Computed values

At the HSE06 hybrid DFT level, a (010)-oriented surface of ZrFe₂SrO₆ [Pmn2₁] (11.0 Å film) (remark: not the ground state) shows a maximum spin magnetic moment on a single atom of 3.984 μB.
According to MS1, double perovskite CoFeLa₂O₆ [R3̄] has a maximum spin magnetic moment on a single atom of 3.979 μB.
According to r2SCAN+rVV10, a (001)-oriented surface of CoI₂O₆ [P2₁] (9.3 Å film) has a maximum spin magnetic moment on a single atom of 2.617 μB.
According to rMS-RPBEl, PuBr3 [Cmcm] has a maximum spin magnetic moment on a single atom of 5.098 μB.
At the r2SCAN meta-GGA level, NiFe₂Mn [P3m1] shows a maximum spin magnetic moment on a single atom of 3.616 μB.
At the r2SCAN meta-GGA level, the (100) surface of KMnCl3 [P4/mbm] (6.9 Å film) (remark: not the ground state) shows a maximum spin magnetic moment on a single atom of 4.514 μB.
At the DFT (PBEsol) level, a neutral F vacancy in CsHgBiF6 [P312] (27-atom cell) (remark: doubtful: the result may have an error that comes from the set-up or the analysis) shows a maximum spin magnetic moment on a single atom of 0.250 μB.
At the DFT (PBEsol) level, a (101̄1)-oriented surface of SnMn [P6/mmm] (4.2 Å film) shows a maximum spin magnetic moment on a single atom of 3.367 μB.
At the DFT-LDA level, VBaKF₆ [P3m1] shows a maximum spin magnetic moment on a single atom of 1.485 μB.
At the HSE06 hybrid DFT level, the C_O defect (next to 2 Sn) in pyrochlore lanthanum stannate (1 in 28) (remark: doubtful: two programs disagree under PBEsol) shows a maximum spin magnetic moment on a single atom of 1.178 μB.
At the r2SCAN meta-GGA level, AlCrF₆ [R3̄] shows a maximum spin magnetic moment on a single atom of 2.554 μB.
At the HSE06 hybrid DFT level, a (101̄0)-oriented surface of Fe₃Sc₂Si [P6₃/mmc] (4.2 Å film) (remark: doubtful: the result may have an error that comes from the set-up or the analysis) shows a maximum spin magnetic moment on a single atom of 2.703 μB.